Computed values

With r2SCAN, we obtain for diffusion of the pair of substitutional S and a vacancy on Al sites along the Σ3 (111)[1-10] symmetric tilt grain boundary in CsCl-type NiAl (remark: not checked against measurements; the defect's lowest form includes an antisite, and might come apart) a segregation energy relative to the same defect in bulk NiAl (negative = favourable) of -0.61 eV. With r2SCAN, we obtain for diffusion of the interstitial N along the coincidence interface of NiAl(110) with Ta-terminated WC-type TaN(0001) (coincidence-site match of 13:20 surface cells, θ = 16.1°, TaN strain 1.5%, -0.6%) (remark: this method missed its lab check; an idealized interface) a segregation energy relative to the same defect in bulk NiAl (negative = favourable) of -2.81 eV.